First-principles data

Formula; Method; Formation enthalpy [eV per atom]
testibiopalladite (PdSbTe); DFT-PBE; -0.36